Simulation summary

DFT (r2SCAN) run on TaSb2 in C2/m, (10-1) surface finished: work function = 4.86 eV
DFT (r2SCAN) run on Hf2Ni2Rh4B in I4/mmm, (101)-oriented surface finished: work function = 5.07 eV